{"formula": "Cu₄P₃Te₄", "sg": "P1̄", "xc": "PET-OMAD-S (machine-learned potential)", "lowest zone-centre optic mode frequency (negative when imaginary) [1/cm]": 32.60}
{"formula": "Fe₂S₃N", "sg": "C2/m", "case": "C2/m ordering, 50% unlike pairs", "xc": "PBEsol", "average volume per atom [Å³ per atom]": 11.5}
{"formula": "Ca₂TiS₂Se₂", "sg": "I4/mmm", "xc": "PBEsol", "average volume per atom [Å³ per atom]": 22.5}
{"formula": "NbRu5Al4", "sg": "P4/mmm", "case": "at 5 GPa", "xc": "MS-PBEl", "D(E) averaged from about 0.2 eV below to about 0.2 eV above EF [states/eV per atom]": 0.586}
{"formula": "Mo₂STe₃", "sg": "P3m1", "case": "(0001) biaxial strain, ε = +1%", "xc": "rev-vdW-DF2", "strain perpendicular to the (0001) plane [%]": -0.465}
{"formula": "3R-niobium disulfide", "sg": "R3m", "xc": "HSE06+D3(BJ)", "enthalpy of formation [eV per atom]": -1.26, "measured": "NbS2 (phase not stated): formation enthalpy -356 kJ/mol, or -1.23 eV/atom (298.15 K)"}
{"formula": "MgGaSbS", "sg": "R3m", "xc": "LDA", "hole eff. mass (directional harmonic avg.) [m_0]": 0.129}
{"formula": "Ge3Si2C", "sg": "P3m1", "xc": "SevenNet-0 (machine-learned potential)", "remark": "doubtful: it relaxed to a cell whose proportions differ from the given one's by over 8%", "average volume per atom [Å³ per atom]": 17.5}
{"formula": "K2NiF4-type calcium orthogermanate", "case": "(001) biaxial strain, ε = +0.75%", "xc": "HSE06", "calculated energy gap [eV]": 5.00}
{"formula": "CaNiCoC₂", "sg": "I4̄m2", "xc": "PET-OMat-S (machine-learned potential)", "lowest zone-centre optic mode frequency (negative when imaginary) [1/cm]": 119.7}
{"formula": "Ga₄AlAsSb₄", "sg": "Imm2", "xc": "r2SCAN", "calculated minimum direct band gap [eV]": 0.576}
{"formula": "VCrC", "sg": "P-31m", "case": "on the lattice of VCrN", "xc": "PBEsol", "D(E) averaged from about 0.4 eV below to about 0.4 eV above EF [states/eV per atom]": 0.695}
{"formula": "C2H6Br2SSe", "sg": "P21/c", "xc": "rVV10", "remark": "without LO-TO splitting", "maximum zone-center phonon frequency (no LO-TO splitting) [1/cm]": 3087}
{"formula": "C₂H₇N₃S₂", "sg": "P1̄", "xc": "rVV10", "average volume per atom [Å³ per atom]": 9.8}
{"formula": "Ag₂In₄BiSbS₄", "sg": "C222", "xc": "PBE0", "average volume per atom [Å³ per atom]": 28.4}
{"formula": "CrFeB2", "sg": "Cmcm", "xc": "PBEsol", "enthalpy of formation [eV per atom]": -0.43}